Calculated properties

compound; space group; method; computed onset above band gap [eV]; onset of direct absorption at 10 per μm [eV]; direct absorption at 589 nm [per μm]; efficiency of an ideal solar cell 0.5 μm thick by direct absorption [%]
hexagonal Cs₃Fe₂Br₉; P6₃/mmc; r2SCAN+U+rVV10 shifted to the HSE06 gap; 0.07; 2.75; 0.00; 10.3
trigonal Rb₃LiTc₂O₈; P3̄m1; r2SCAN shifted to the HSE06 gap; 0.02; 1.76; 3.2; 18.5